{"compound": "PtNi2Pb", "space_group": "I-4m2", "system": "at the lattice parameters of PtNi2Ga", "method": "MACE-MPA-0 (machine-learned potential)", "remark": "without LO-TO splitting", "highest Γ-point phonon frequency [1/cm]": 268}
{"compound": "BaAg4La", "space_group": "F-43m", "method": "LAK", "DOS near E_F (about ±0.2 eV) [states/eV per atom]": 0.906}
{"compound": "CuAl2Se4", "space_group": "I-42m", "method": "rMS-RPBEl", "DOS near E_F (about ±0.2 eV) [states/eV per atom]": 0.608}
{"compound": "ZrCu2Ga", "space_group": "Fm-3m", "system": "ε_[111] = -0.75%, uniaxial", "method": "r2SCAN meta-GGA", "a-axis lattice constant [angstrom]": 6.174, "density [g/cm3]": 8.129, "average nearest-neighbor distance [angstrom]": 2.650, "minimum distance from Zr to its nearest neighbors [angstrom]": 2.669, "maximum distance from Zr to its first-shell neighbors [angstrom]": 2.675, "average lateral strain [%]": 0.234}
{"compound": "Rb4NbO4", "space_group": "C2/m", "method": "r2SCAN meta-GGA", "ΔH_f [eV/atom]": -1.76}
{"compound": "Zr3Te", "space_group": "P4/mmm", "method": "GGA-PBEsol", "remark": "doubtful: the cell is unstable against strain in DFT", "C11 [GPa]": 82.34, "C12 [GPa]": 119.7, "C13 [GPa]": 48.58, "C33 [GPa]": 152.7, "C44 [GPa]": -16.06}
{"compound": "AuCu4", "space_group": "I4/m", "method": "GGA-PBEsol", "DOS near E_F (about ±0.2 eV) [states/eV per atom]": 0.299, "Hill-averaged shear modulus G_H [GPa]": 45.32, "polycrystalline Young's modulus (Hill) [GPa]": 124.8, "C11 [GPa]": 220.8, "C12 [GPa]": 132.3, "C13 [GPa]": 155.6}
{"compound": "RbNaAuBi", "space_group": "Ama2", "method": "GGA-PBEsol", "remark": "without LO-TO splitting", "highest Γ-point phonon frequency [1/cm]": 154}
{"compound": "ordered GaP0.25As0.5Sb0.25", "space_group": "R3m", "method": "GGA-PBEsol", "remark": "without LO-TO splitting", "highest Γ-point phonon frequency [1/cm]": 351}
{"compound": "hcp ruthenium", "system": "ε_[11-20] = +3%, uniaxial", "method": "rSCAN", "DOS near E_F (about ±0.2 eV) [states/eV per atom]": 0.785, "average Fermi velocity [10⁵ m/s]": 6.621}
{"compound": "SrTl", "space_group": "Pm-3m", "system": "at the lattice parameters of SrCd", "method": "GGA-PBEsol", "DOS near E_F (about ±0.2 eV) [states/eV per atom]": 0.572, "average Fermi velocity [10⁵ m/s]": 7.598}
{"compound": "strontium zirconate", "space_group": "Imma", "method": "HSE06 hybrid DFT", "a-axis lattice constant [angstrom]": 5.815, "lattice constant b [angstrom]": 8.165, "cell parameter along the c axis [angstrom]": 5.824, "density [g/cm3]": 5.449, "average nearest-neighbor distance [angstrom]": 2.173, "experiment": "SrZrO3 (perovskite, Pnma): density = 5.458 g/cm³ (from unit-cell volume)"}
{"compound": "Ca5NbO6", "space_group": "C2/m", "system": "ε_[100] = +1.2%, uniaxial", "method": "r2SCAN meta-GGA", "remark": "without LO-TO splitting", "highest Γ-point phonon frequency [1/cm]": 434}
{"compound": "Cd5ZnSeS3Te2", "space_group": "Cm", "method": "GGA-PBEsol", "cell volume per atom [Å³/atom]": 27.2}
{"compound": "Ti3Se2S4", "space_group": "C2/m", "method": "r2SCAN+D3(BJ)", "ΔH_f [eV/atom]": -1.49}
{"compound": "HfZrNiS4", "space_group": "Cm", "system": "biaxial ε_∥ = -1%, (001) plane", "method": "GGA-PBEsol", "cell volume per atom [Å³/atom]": 18.1}
{"compound": "wolframite nickel tungstate", "system": "biaxial ε_∥ = +2%, (001) plane", "method": "PBEsol+DMFT", "remark": "not the ground state", "largest screened d-shell local moment in the paramagnetic phase [Bohr magnetons]": 1.867, "largest instantaneous d-shell magnetic moment [Bohr magnetons]": 1.906}
{"compound": "PdPbBr6", "space_group": "R-3m", "method": "DD-r2SCANH", "theoretical bandgap energy [eV]": 0.98}
{"compound": "PtAl3", "space_group": "P6_3/mmc", "method": "PET-OMat-S (machine-learned potential)", "ΔH_f [eV/atom]": -0.52}
{"compound": "FrK4Br5", "space_group": "Immm", "system": "ε_[010] = +3.6%, uniaxial", "method": "HLE16", "one-third of the trace of the high-frequency dielectric tensor": 2.064, "static refractive index n(0) averaged over directions": 1.437}
{"compound": "ScAlSi", "space_group": "I41md", "method": "r2SCAN meta-GGA", "density [g/cm3]": 3.014, "average nearest-neighbor distance [angstrom]": 2.543, "a-axis lattice constant [angstrom]": 3.892, "cell parameter along the c axis [angstrom]": 14.55, "avg. NN distance at the Sc site (12 neighbors) [angstrom]": 3.042}
{"compound": "ordered Ta0.25Nb0.75As0.5P0.5", "space_group": "Cm", "system": "biaxial ε_∥ = -2.4%, (001) plane", "method": "HSE03+SOC", "E(ε) − E(0) [meV atom⁻¹]": 19.05, "average in-plane stress (tensile positive) [GPa]": -8.194}
{"compound": "Ca2LaNbO6", "space_group": "I4/m", "method": "MACE-MPA-0 (machine-learned potential)", "wavenumber of the lowest-lying optical phonon at the Brillouin zone centre (negative if imaginary) [1/cm]": -192.2}
{"compound": "ZrNi2Si2", "space_group": "I4/mmm", "system": "under 10 GPa", "method": "r2SCAN meta-GGA", "remark": "without LO-TO splitting", "highest Γ-point phonon frequency [1/cm]": 538}
{"compound": "NbMo2Al9", "space_group": "Fmmm", "method": "r2SCAN meta-GGA", "remark": "doubtful: the cell and its end members may not have kept one structure", "mixing energy relative to NbAl3 and MoAl3 in the I4/mmm structure [meV atom⁻¹]": -6.497}
{"compound": "Mg3Pd2In", "space_group": "P4/mmm", "method": "r2SCAN meta-GGA", "DOS near E_F (about ±0.2 eV) [states/eV per atom]": 0.327, "polarization-averaged intraband plasma energy [eV]": 6.986, "ω_p (basal plane) [eV]": 6.828, "unscreened plasma frequency along c [eV]": 7.291, "bulk resistivity × MFP, directional mean [10⁻¹⁶ Ω m²]": 10.84, "basal-plane ρλ [10⁻¹⁶ Ω m²]": 11.04}
{"compound": "ScKTe2", "space_group": "P-42_1m", "method": "AM05", "wavenumber of the lowest-lying optical phonon at the Brillouin zone centre (negative if imaginary) [1/cm]": -91.12}
{"compound": "B4NP2As", "space_group": "Pmm2", "method": "B3LYP", "theoretical direct gap E_g,dir [eV]": 1.868}
{"compound": "Ge5HfN8", "space_group": "R-3m", "method": "PET-MAD-S 1.6 (machine-learned potential)", "ΔH_f [eV/atom]": -0.29}
{"compound": "Nb3W", "space_group": "Fm-3m", "method": "r2SCAN+SOC", "theoretical bandgap energy [eV]": 0.00}
{"compound": "Be3HgTe4", "space_group": "P-43m", "method": "DFT-LDA", "remark": "without LO-TO splitting", "highest Γ-point phonon frequency [1/cm]": 484}
{"compound": "Ca2Zn3Se5", "space_group": "R3m", "method": "DFT-LDA", "ΔH_f [eV/atom]": -1.01}